Crystal & Method & Remark & Result \\
\hline
amorphous Ge25Se43Si32 & r2SCAN+rVV10 & a learned potential made the glass & average Ge Born effective charge Z* 0.90 e; average Se Born effective charge Z* -1.58 e; average Si Born effective charge Z* 1.42 e \\
amorphous Si59Zn23Y11Na7 oxide & r2SCAN+rVV10 & a learned potential made the glass & average Na Born effective charge Z* 1.13 e; average O Born effective charge Z* -1.74 e; average Si Born effective charge Z* 3.19 e; average Y Born effective charge Z* 3.56 e; average Zn Born effective charge Z* 1.99 e \\